Calculations on RuNpMgO6 (P21) with r2SCAN yield a formation energy of -2.4 eV per atom.

Calculations on Cs2Na2Tc2O11P2 (P-1) with HSE06 yield a volume of 16 Å³ per atom.